one-shot HSE06 on r²SCAN+rVV10 orbitals and geometries run on a free-standing (110) film of 7 cation layers cut from tetragonal (P42/nmc) Hf0.5Zr0.5O2, indexed on a 3.6 × 3.6 × 5.2 Å cell, Hf and Zr in alternate planes, bare (remark: not checked against measurements; the film left that phase as it relaxed, and what it became depends on the search) finished: surface excess energy per unit area relative to the parent crystal, averaged over both sides = 1.108 J/m², E_rel (reference: bulk monoclinic P21/c) = 384.9 meV per cation
one-shot HSE06 on r²SCAN+rVV10 orbitals and geometries run on freestanding (101)-oriented ZrO2 thin film 8 cation layers thick, cut from the ferroelectric orthorhombic Pca2_1 phase, polar axis c, with 2 H2O taken up on each face per 37 Å² cell (remark: not checked against measurements; includes the effect of the field from its faces' net charge; it may have no barrier to the lower form; only metastable) finished: slab energy in excess of the bulk crystal and free H2O at 0 K, divided by the total area of both surfaces = 0.423 J/m², excess energy over the bulk monoclinic (P21/c) polymorph and free H2O molecules at 0 K = 184.7 meV per cation
LDA on r²SCAN+rVV10 geometries run on freestanding (011)-oriented HfO2 thin film 8 cation layers thick, cut from the ferroelectric orthorhombic Pca2_1 phase, polar axis c, with 2 × (OH⁻ added on the positive face and H⁺ added on the negative face) per 37 Å² cell (remark: not checked against measurements; includes the effect of the field from its faces' net charge; it may have no barrier to the lower form; only metastable) finished: slab energy in excess of the bulk crystal and free H2O at 0 K, divided by the total area of both surfaces = 1.062 J/m², excess energy over the bulk monoclinic (P21/c) polymorph and free H2O molecules at 0 K = 356.2 meV per cation
r²SCAN+rVV10 run on freestanding AlN thin film with (0001) orientation and 5 cation layers derived from the wurtzite structure (P63mc), bare, faces named by its polarization as cut (remark: not checked against measurements; the film left that phase as it relaxed, and what it became depends on the search) finished: surface excess energy per unit area relative to the parent crystal, averaged over both sides = 2.894 J/m², total energy with respect to the bulk wurtzite structure (space group P63mc) = 601.9 meV per cation, electron potential energy in vacuum outside the positive polar surface minus that outside the negative one = -0.04 eV